Computed values

According to RPBE//r²SCAN+rVV10, the etch step (*O)3Si(CF3) + H2O(g) → (*O)3Si(OH) + CHF3(g) (H2O replacing CF3) on low-cristobalite SiO2(101) carrying 4.9 single silanol (≡Si–OH) sites per nm² (1.63 nm² slab model) (remark: not checked against measurements) has an energy of adsorption before reaction (negative = favourable) of -0.26 eV, an E_rxn (non-interacting products minus non-interacting reactants) of -1.53 eV, a reaction energy from separated reactants to adsorbed products of -1.48 eV and an energy required to desorb the volatile reaction product of -0.05 eV. According to ωB97M-V//r²SCAN+rVV10 with a CCSD(T) cluster correction, the reaction GeCl2(g) + H* → GeHCl2* (insertion in a surface bond) at a surface Si atom on H-covered Si(110) (lateral cell area of 1.25 nm²) (remark: not checked against measurements) has a ΔE_ads before reaction (negative if bound) of -0.45 eV and a product energy referenced to the separated reactants of -0.91 eV.